First-principles data

Compound & Space group & Theory & Electronic density of states at the Fermi level N(E_F) [per eV per atom] \\
\hline
Cs2LiNiCl6 & P-3m1 & r2SCAN+U+rVV10 & 0.37 \\